Calculated properties

interstitial H near the interface of SiO2 on Si0.75Ge0.25(110) strained to Si, 0.6 Å into the Si0.75Ge0.25 from interface 2, 2 Si neighbours at charge +1, 1 Si at charge -1
functional: HSE06 hybrid DFT
remark: one site in one model; a metastable level; this method missed its lab check
thermodynamic charge-state transition energy (+1/0) from the valence band top of Si0.75Ge0.25: 0.60 eV
energy from the +1/0 defect transition level up to the Si0.75Ge0.25 CBM: 0.29 eV
(+1/0) charge transition level above the VBM of amorphous SiO2: 4.47 eV
E_C − E_t (+1/0, a-SiO2): 3.00 eV
thermodynamic charge-state transition energy (0/-1) from the valence band top of Si0.75Ge0.25: 0.30 eV
energy from the 0/-1 defect transition level up to the Si0.75Ge0.25 CBM: 0.60 eV

H at an interstitial site near the interface between HfO2/SiO2 and strained Si0.75Ge0.25(001) (in-plane lattice parameter of Si), 0.5 Å into Si0.75Ge0.25 from its (001) underside (interface 4, with SiO2), Si coordination 1 at defect charge +1 and 1 at defect charge -1
functional: r2SCAN meta-GGA
remark: one site in one model; a metastable level in HSE06; the same calculation in HSE06 missed its lab check
thermodynamic charge-state transition energy (+1/0) from the valence band top of Si0.75Ge0.25: 0.38 eV
thermodynamic charge-state transition energy (0/-1) from the valence band top of Si0.75Ge0.25: 0.02 eV